formula; space group; theory; polycrystalline transverse sound velocity [km s⁻¹]; Debye characteristic temperature from elastic data [K]
La3AsPSe; C2/c, #15; SevenNet-0 (machine-learned potential); 2.196; 239.3
Li2ScBiTe4; P2/m, #10; rev-vdW-DF2; 1.954; 212.1
InGa3Al4P8; R3m, #160; r²SCAN; 3.881; 464.9
Ca2Co4B4ON; Cmmm, #65; HSE06; 4.080; 627.9
Cd2BN2Cl; C2/c, #15; GGA-PBEsol; 1.811; 235.5
MgSnPSb; I2_12_12_1, #24; r²SCAN; 2.361; 254.2
ZrPdPt7; Fmm2, #42; PET-OMat-S (machine-learned potential); 2.026; 269.2
Li12Sb3As; Pm-3m; PET-OMat-S+D3(BJ) (machine-learned potential); 2.998; 395.8